Simulation summary

Mg2CdZnTe4 [P3m1] | PBEsol (remark: doubtful) | mean electronic dielectric constant ε∞: 7.100 | Tr(κL)/3 at 300 K: 4.104 W/mK | lattice thermal conductivity perpendicular to the c axis at 300 K: 4.508 W/mK | lattice thermal conductivity in the c direction at 300 K: 3.294 W/mK | isotropic average of the lattice thermal conductivity tensor at 300 K in the absence of isotopic disorder: 4.197 W/mK | orientationally averaged refractive index in the long-wavelength limit: 2.664